{"formula": "Y4CoZn", "sg": "C2/c", "xc": "r²SCAN", "formation enthalpy [eV/atom]": -0.12}
{"formula": "Sc₃CuGa₂", "sg": "P4/mmm", "xc": "r²SCAN", "formation enthalpy [eV/atom]": -0.53}
{"formula": "Hf₆NbZn₅", "sg": "Immm", "xc": "r²SCAN", "formation enthalpy [eV/atom]": -0.19}
{"formula": "TiPtCuGa", "sg": "F-43m", "xc": "r²SCAN", "formation enthalpy [eV/atom]": -0.63}
{"formula": "Y₂FeAl₃", "sg": "P6₃/mmc", "xc": "r²SCAN", "formation enthalpy [eV/atom]": -0.44}
{"formula": "Pt₁₂AgSn₃", "sg": "P4/mmm", "xc": "r²SCAN", "formation enthalpy [eV/atom]": -0.28}
{"formula": "K₃Na₃MnI₈", "sg": "R3̄m", "xc": "r2SCAN+U+rVV10", "formation enthalpy [eV/atom]": -1.41}
{"formula": "C₁₂H₁₃BrO₂", "sg": "C2", "xc": "r2SCAN+rVV10", "formation enthalpy [eV/atom]": -0.19}
{"formula": "Cu₆ZnGa₃", "sg": "P2₁/m", "xc": "r²SCAN", "formation enthalpy [eV/atom]": -0.09}
{"formula": "RaLa₂Br₈", "sg": "C2/m", "xc": "r2SCAN+rVV10", "formation enthalpy [eV/atom]": -2.33}
{"formula": "La₄RuIn₂", "sg": "P2₁/m", "xc": "r²SCAN", "formation enthalpy [eV/atom]": -0.47}
{"formula": "aluminium oxide", "sg": "P2/c", "xc": "r²SCAN", "formation enthalpy [eV/atom]": -3.27, "experiment": "Al2O3 (phase not stated): formation enthalpy -1676 kJ/mol (298.15 K)"}
{"formula": "RbNaZnTe2", "sg": "C2/c", "xc": "r2SCAN+rVV10", "formation enthalpy [eV/atom]": -0.92}
{"formula": "KNaTiS3", "sg": "Cmcm", "xc": "r2SCAN+rVV10", "formation enthalpy [eV/atom]": -1.52}
{"formula": "RhSiTe₃", "sg": "R3̄", "xc": "r2SCAN+rVV10", "formation enthalpy [eV/atom]": -0.32}
{"formula": "K₅ReO₆", "sg": "C2/m", "xc": "r²SCAN", "formation enthalpy [eV/atom]": -1.84}